Simulation summary

| crystal | symmetry | theory | inverse range of the screening [Å⁻¹] |
|---|---|---|---|
| Cu2LiPS4 | Pmn21, #31 | a fit to the RPA's screening (on r²SCAN's bands) | 1.27 |